Calculated properties

When the reaction CH₃CH₂OH* → CH₃CH₂O* + H* on Ru(0001) precovered with 0.6 p-cymene per nm² (1.59 nm² cell, cymene: p-cymene) is calculated with harmonic transition-state theory on optB88-vdW//rev-vdW-DF2 (remark: the same calculation in rev-vdW-DF2 missed its lab check on clean surfaces' barriers; any barrier to entering the layer is left out), the log10 of the reactive uptake coefficient at 300 °C, excluding site blocking by the layer is -0.3.

We ran harmonic transition-state theory on optB88-vdW//rev-vdW-DF2 on the reaction Co(CO)3(NO)* → Co(CO)2(NO)* + CO* on Co/Si-terminated CoSi(100) precovered with 4.3 I per nm² (1.17 nm² cell) (remark: the same calculation in rev-vdW-DF2 missed its lab check on clean surfaces' barriers; the barrier may be far too high, as the top wasn't joined to the reactant; any barrier to entering the layer is left out; no saddle, as the path falls straight to the products; may be too fast, as any rise to the separated fragments isn't counted) and found that its log10 of the reactive uptake coefficient at 300 °C, excluding site blocking by the layer is 0.0.

When the reaction Rh(acac)(cod)* → Rh(cod)* + acac* on Rh(111) precovered with 5.7 NH per nm² (1.57 nm² cell, acac: acetylacetonate, cod: 1,5-cyclooctadiene) is calculated with harmonic transition-state theory on rev-vdW-DF2 (remark: this method missed its lab check on clean surfaces' barriers; any barrier to entering the layer is left out; may be too fast, as any rise to the separated fragments isn't counted), the log10 of the reactive uptake coefficient at 300 °C, excluding site blocking by the layer is -4.6.

We ran harmonic transition-state theory on rev-vdW-DF2 on the reaction Ir(C2H4)2(acac)* → Ir(C2H4)(acac)* + C2H4* on Ir(111) precovered with 5.0 C2H5 per nm² (1.61 nm² cell, acac: acetylacetonate) (remark: this method missed its lab check on clean surfaces' barriers; any barrier to entering the layer is left out; DFT didn't follow the whole path; may be too fast, as any rise to the separated fragments isn't counted) and found that its log10 of the reactive uptake coefficient at 300 °C, excluding site blocking by the layer is -14.7.

We ran harmonic transition-state theory on optB88-vdW//rev-vdW-DF2 on the reaction Cu(hfac)(cod)* → Cu(hfac)* + cod* on Al-terminated θ-CuAl2(001) precovered with 13.7 H per nm² (1.83 nm² cell, cod: 1,5-cyclooctadiene, hfac: hexafluoroacetylacetonate) (remark: the same calculation in rev-vdW-DF2 missed its lab check on clean surfaces' barriers; the barrier may be too high, as the path starts above the reactants' lowest state; the surface itself rearranges; the layer rearranges into a higher form than its reference, and a lower one may exist; may include a further rebuilding of the surface; the path may rise further; any barrier to entering the layer is left out; only an estimate, as no saddle converged; may be too fast, as any rise to the separated fragments isn't counted; further bonds break past the saddle) and found that its log10 of the reactive uptake coefficient at 300 °C, excluding site blocking by the layer is 0.0.

We ran harmonic transition-state theory on rev-vdW-DF2 on the reaction Mo((CH3)3CN)2Cl2* → Mo((CH3)3CN)2Cl* + Cl* on Mo(110) precovered with 6.8 Cl per nm² (surface cell area 1.75 nm²) (remark: this method missed its lab check on clean surfaces' barriers; an earlier saddle may be higher; may be too fast, as any rise to the separated fragments isn't counted) and found that its log10 of the reactive uptake coefficient at 300 °C, excluding site blocking by the layer is 0.0.

We ran harmonic transition-state theory on rev-vdW-DF2 on the dissociation of adsorbed SiH₃Cl into adsorbed SiH₃ and Cl on the F-covered, Si-terminated NbSi₂(101̄2) surface (16.3 F nm⁻²) (surface cell area 1.53 nm²) (remark: this method missed its lab check on clean surfaces' barriers; the layer has a lower arrangement that the search missed; the barrier may be too high, as the path starts above the reactants' lowest state; the saddle has no imaginary mode on a rigid slab; the surface itself rearranges; the layer rearranges into a higher form than its reference, and a lower one may exist; may include a further rebuilding of the surface) and found that its log10 of the reactive uptake coefficient at 300 °C, excluding site blocking by the layer is -32.9.

When the decomposition of surface-bound MoOCl₄ to surface-bound MoOCl₃ and Cl on Si-terminated Mo₃Si(110) bearing an Cl precoverage of 7.4 per nm² (surface cell area 1.35 nm²) is calculated with harmonic transition-state theory on r²SCAN+rVV10//rev-vdW-DF2 (remark: the same calculation in rev-vdW-DF2 missed its lab check on clean surfaces' barriers; the layer rearranges into a higher form than its reference, and a lower one may exist; any barrier to entering the layer is left out; only an estimate, as no saddle converged; may be too fast, as any rise to the separated fragments isn't counted), the log10 of the reactive uptake coefficient at 300 °C, excluding site blocking by the layer is -6.8.

When the reaction SiH3N(CH3)2* → SiH2N(CH3)2* + H* on Si-terminated TaSi2(10-12) precovered with 7.9 Cl per nm² (1.53 nm² cell) is calculated with harmonic transition-state theory on rev-vdW-DF2 (remark: this method missed its lab check on clean surfaces' barriers; the layer has a lower arrangement that the search missed; the surface itself rearranges; the layer rearranges into a higher form than its reference, and a lower one may exist; may include a further rebuilding of the surface; any barrier to entering the layer is left out; may be too fast, as any rise to the separated fragments isn't counted), the log10 of the reactive uptake coefficient at 300 °C, excluding site blocking by the layer is -2.0.

We ran harmonic transition-state theory on rev-vdW-DF2 on SiH₄* dissociation to SiH₃* and H* on N(CH₃)₂-precovered (3.7 nm⁻²), Si-terminated C54-TiSi₂(111) (surface cell area 1.36 nm²) (remark: this method missed its lab check on clean surfaces' barriers; the barrier may be far too high, as the top wasn't joined to the reactant; any barrier to entering the layer is left out; no saddle, as the path falls straight to the products) and found that its log10 of the reactive uptake coefficient at 300 °C, excluding site blocking by the layer is -5.6.

When the dissociation of adsorbed Al(CH₃)₂Cl into adsorbed Al(CH₃)₂ and Cl on the Ta-covered, Al-terminated Al₃Ta(110) surface (17.9 Ta nm⁻²) (surface cell area 1.4 nm²) is calculated with harmonic transition-state theory on r²SCAN+rVV10//rev-vdW-DF2 (remark: the same calculation in rev-vdW-DF2 missed its lab check on clean surfaces' barriers; no saddle was found on the path; may be too fast, as any rise to the separated fragments isn't counted), the log10 of the reactive sticking coefficient at 300 °C is 0.0.

We ran harmonic transition-state theory on RPBE//rev-vdW-DF2 on the reaction AlH3(N(CH3)3)* → AlH2(N(CH3)3)* + H* on Al/Ni-terminated NiAl(110) precovered with 3.0 (EtCp) per nm² (surface cell area 1.64 nm²) (remark: any barrier to entering the layer is left out; may be too fast, as any rise to the separated fragments isn't counted) and found that its log10 of the reactive uptake coefficient at 300 °C, excluding site blocking by the layer is -5.3.

We ran harmonic transition-state theory on rev-vdW-DF2 on the reaction AlH3(N(CH3)3)* → AlH2(N(CH3)3)* + H* on Al-terminated RuAl(100) precovered with 2.5 Me-amd per nm² (1.61 nm² cell, Me-amd: N,N'-dimethylacetamidinate) (remark: this method missed its lab check on clean surfaces' barriers; any barrier to entering the layer is left out; may be too fast, as any rise to the separated fragments isn't counted) and found that its log10 of the reactive uptake coefficient at 300 °C, excluding site blocking by the layer is 0.0.

We ran harmonic transition-state theory on rev-vdW-DF2 on the reaction Mo(C6H6)2* → Mo(C6H6)* + C6H6* on Si-terminated tetragonal MoSi2(112) precovered with 1.2 C6H6 per nm² (1.65 nm² cell) (remark: this method missed its lab check on clean surfaces' barriers; the path may rise further; any barrier to entering the layer is left out; only an estimate, as no saddle converged; may be too fast, as any rise to the separated fragments isn't counted) and found that its log10 of the reactive uptake coefficient at 300 °C, excluding site blocking by the layer is 0.0.